Computed values

We ran r²SCAN+D3(BJ) on triclinic CsSiTe3 (P-1, No. 2) and found that its m_h* (harmonic average over directions) is 1.004 m_0.
When orthorhombic NbTi3C4 (Cmmm, No. 65) is calculated with r²SCAN, the a-axis length is 6.176 Å, the b-axis lattice constant is 8.734 Å, the length of lattice vector c is 3.093 Å, the calculated density is 5.664 g cm⁻³ and the average nearest-neighbor distance ⟨d_NN⟩ is 2.176 Å.
We ran GGA-PBEsol on orthorhombic CuAlSSe (I2_12_12_1, No. 24) and found that its calculated band gap is 1.30 eV.
When K2V2Br5Cl (Amm2) is calculated with HSE (remark: not the ground state), the magnetic moment is 0.60 Bohr magnetons per atom.
We ran WC on rhombohedral ordered CdIn1.5Al0.5O4 (R-3m, No. 166) (remark: doubtful: it includes the strain energy of another functional's geometry) and found that its enthalpy of formation is -1.73 eV atom⁻¹.
We ran AM05 on HfPdGe (F-43m) and found that its volume per atom is 18.5 A^3/atom.
When trigonal Mg2EuAs2 (P-3m1, No. 164) (-1.5% biaxial strain in the (0001) plane) is calculated with PBEsol+D3(BJ)+U, the calculated band gap is 0.44 eV.
We ran GGA-PBEsol on rhombohedral FrOsF6 (R-3m, No. 166) (-1% biaxial strain in the (10-10) plane) (remark: without LO-TO splitting) and found that its maximum zone-center phonon frequency (no LO-TO splitting) is 664 cm⁻¹.
When hexagonal ordered Al1.5Ga0.5YN3 (P-6m2, No. 187) is calculated with GGA-PBEsol (remark: without LO-TO splitting), the maximum zone-center phonon frequency (no LO-TO splitting) is 744 cm⁻¹.
We ran PET-OMat-S+D3(BJ) (machine-learned potential) on CsSrBiBr6 (P312) (+0.8% biaxial strain in the (11-20) plane) and found that its volume per atom is 43.1 A^3/atom.
When rhombohedral ordered AlP0.6As0.2Sb0.2 (R3m, No. 160) is calculated with HSE, the enthalpy of formation is -0.57 eV atom⁻¹.
When monoclinic ordered AuGaS0.5Se1.5 (C2, No. 5) is calculated with r²SCAN, the volume per atom is 24.0 A^3/atom.